Calculated properties

[PBEsol0] InAsO4 (No. 14): theoretical minimum direct band gap = 3.058 eV
[DFT (r2SCAN)] Mg2HgZnS4 (R3m), R3m order with 30% unlike pairs: E_form = -1.10 eV per atom
[DFT (r2SCAN)] Ni9GaGe2 (No. 139), I4/mmm order with 67% unlike pairs: volume = 11.1 Å³ per atom
[r²SCAN+rVV10] Mo2As3 (No. 12): density of states within about 0.2 eV of the Fermi energy = 0.377 states/eV per atom
[SOGGA] NiMoH6 (R-3m): theoretical bandgap = 0.00 eV
[DFT (r2SCAN)] AgGaSO (No. 5) (remark: doubtful: a label or description may not fit the structure that was computed): volume = 17.1 Å³ per atom
[hybrid DFT (HSE06)] Ag2POF5 (Imm2): theoretical bandgap = 3.78 eV
[WC] Ga2AlAs2Sb (No. 156): E_form = -0.24 eV per atom
[rSCAN] ordered GeSe0.75Te0.25 (No. 6), -0.8% uniaxial strain along [010]: reciprocal of the direction-averaged inverse hole effective mass = 0.384 m_0
[DFT (r2SCAN)] TiCu5Au4 (No. 12): E_form = -0.13 eV per atom
[hybrid DFT (HSE06)] MgY3Al2 (P4/mmm): incompressibility = 58 GPa
[DFT-LDA] ordered Mg0.125Zn0.875S (No. 121) (remark: doubtful: it includes the strain energy of another functional's geometry): E_form = -0.94 eV per atom
[PET-OMat-S (machine-learned potential)] ordered MnAl2.5Ga0.5 (No. 55) (remark: not the ground state): lowest optical-branch frequency at the BZ center (negative for an imaginary mode) = 87.55 1/cm
[hybrid DFT (HSE06)] Nb5W4Co (No. 123), +3% biaxial strain in the (100) plane (remark: not the ground state; doubtful): theoretical bandgap = 0.00 eV
[DFT (PBEsol)] ordered Mg3Si0.5Ge1.5 (No. 74): volume = 19.6 Å³ per atom
[DFT (r2SCAN)] LiYbCd (No. 187), -4.5% uniaxial strain along [11-20], other dimensions held: average nearest-neighbor distance ⟨dNN⟩ = 2.918 Å, shortest Yb–X distance (X in the first shell) = 3.243 Å, largest Yb–ligand distance in the first coordination shell = 3.582 Å
[DFT (r2SCAN)] Li3TaNb2Co3Al3 (Imm2), Imm2 order with 33% unlike pairs: E_rel (reference: Imm2 ordering, 100% unlike pairs) = 152.1 meV/atom
[DFT (PBEsol)] Lu4SnSiS2 (I-4m2), on the lattice of Y4SnSiS2: average nearest-neighbor distance ⟨dNN⟩ = 2.807 Å, ⟨dNN⟩ (Lu site, 6-fold coordination) = 2.867 Å
[GFN1-xTB (tight binding)] ZrRu7 (Fm-3m): volume = 15.9 Å³ per atom
[DFT (r2SCAN)] NbRu5Al4 (P4/mmm): stiffness matrix element C33 = 379.6 GPa, stiffness matrix element C44 = 115.4 GPa, Poisson's ratio (Hill) = 0.277, longitudinal acoustic velocity (polycrystalline average) = 6.699 km/s, transverse acoustic velocity vT in polycrystalline form = 3.723 km/s, ΘD (elastic) = 514.0 K
[DFT (r2SCAN)] Cu3VSe4 (No. 31): relative energy vs. the Imm2 polymorph = -6.11 meV/atom
[DFT (r2SCAN)] SbTiO3 (No. 160): theoretical bandgap = 0.27 eV
[DFT-LDA] Li2PtH6 (No. 225): volume = 7.7 Å³ per atom
[PBEsol+DMFT] Fe2CoNi8 (No. 12): max. long-lived d moment (PM state) = 2.346 μB, max. instantaneous d moment = 2.642 μB